Formula & Case & Theory & Remark & Most stable charge state over the full Si bandgap [e] \\
\hline
Zr on Si's site near the interface of Hf0.5Zr0.5O2/SiO2 on Si(001) & 0.6 Å into the amorphous Hf0.5Zr0.5O2 from interface 3, the second interface of SiO2 with Hf0.5Zr0.5O2, at a site bonded to 4 O & hybrid DFT (HSE06) & one site in one model; shallow levels aren't counted & 0.00 \\
C on Si's site near the interface of SiO2 on Si(001) (model 3) & 1.4 Å into the amorphous SiO2 from interface 2, at a site bonded to 4 O & DFT (r2SCAN) & one site in one model; shallow levels aren't counted & 0.00 \\